compound, symmetry, system, theory, remark, result
wurtzite BeO, "P63mc, hexagonal", Rh(Be) defect, DFT-r2SCAN, the spin is unsure, "number of singly occupied orbitals in the -3 charge state 0.0; on-site magnetic moment of Rh in the +2 charge state, integrated over the PAW sphere 0.62 Bohr magnetons; on-site magnetic moment of Rh in the +1 charge state, integrated over the PAW sphere 1.37 Bohr magnetons; on-site magnetic moment of Rh in the 0 charge state, integrated over the PAW sphere 2.19 Bohr magnetons; on-site magnetic moment of Rh in the -1 charge state, integrated over the PAW sphere 1.59 Bohr magnetons; on-site magnetic moment of Rh in the -2 charge state, integrated over the PAW sphere 0.89 Bohr magnetons"
ordered Hf0.5Zr0.5O2, "Cmmm, orthorhombic", Re(Hf) defect, DFT-r2SCAN, the spin is unsure, "number of singly occupied orbitals in the -3 charge state 0.0; on-site magnetic moment of Re in the +2 charge state, integrated over the PAW sphere 0.84 Bohr magnetons; on-site magnetic moment of Re in the +1 charge state, integrated over the PAW sphere 1.65 Bohr magnetons; on-site magnetic moment of Re in the 0 charge state, integrated over the PAW sphere 2.49 Bohr magnetons; on-site magnetic moment of Re in the -1 charge state, integrated over the PAW sphere 1.72 Bohr magnetons; on-site magnetic moment of Re in the -2 charge state, integrated over the PAW sphere 0.98 Bohr magnetons"
HfO2, "P42/nmc, tetragonal", Rh(Hf) defect, DFT-r2SCAN, the spin is unsure, number of singly occupied orbitals in the +4 charge state 3; number of singly occupied orbitals in the +3 charge state 2; number of singly occupied orbitals in the +1 charge state 2; number of singly occupied orbitals in the 0 charge state 1; number of singly occupied orbitals in the -1 charge state 0.0; number of singly occupied orbitals in the -2 charge state 3
Pb2ZrTiO6, "R3m, rhombohedral", Rh(Zr) defect, DFT-r2SCAN, the spin is unsure, "number of singly occupied orbitals in the +2 charge state 3; number of singly occupied orbitals in the +1 charge state 2; number of singly occupied orbitals in the 0 charge state 1; number of singly occupied orbitals in the -1 charge state 0.0; number of singly occupied orbitals in the -5 charge state 0.0; on-site magnetic moment of Rh in the +2 charge state, integrated over the PAW sphere 1.27 Bohr magnetons"
cubic Sc2O3, "Ia-3, cubic", "Rh(Sc) defect, 8a site, CN = 6 (O), d_avg = 2.12 Å", DFT-r2SCAN, the spin is unsure, number of singly occupied orbitals in the +3 charge state 3; number of singly occupied orbitals in the +2 charge state 2; number of singly occupied orbitals in the +1 charge state 1; number of singly occupied orbitals in the 0 charge state 0.0; number of singly occupied orbitals in the -1 charge state 1; number of singly occupied orbitals in the -2 charge state 2
rhombohedral AlF3, -, Pb(Al) defect, DFT-r2SCAN, -, "number of singly occupied orbitals in the +1 charge state 0.0; number of singly occupied orbitals in the 0 charge state 1; number of singly occupied orbitals in the -1 charge state 0.0; on-site magnetic moment of Pb in the 0 charge state, integrated over the PAW sphere 0.40 Bohr magnetons"
MgZnSe2, P-4m2, "Mo on Zn's site, an ordered alloy", r²SCAN+rVV10, the spin is unsure, "number of singly occupied orbitals in the +2 charge state 2; number of singly occupied orbitals in the +1 charge state 3; number of singly occupied orbitals in the 0 charge state 4; number of singly occupied orbitals in the -1 charge state 5; on-site magnetic moment of Mo in the +2 charge state, integrated over the PAW sphere 1.68 Bohr magnetons; on-site magnetic moment of Mo in the +1 charge state, integrated over the PAW sphere 2.44 Bohr magnetons"
zircon (ZrSiO4), -, Na(Si) defect, DFT-r2SCAN, -, number of singly occupied orbitals in the -3 charge state 0.0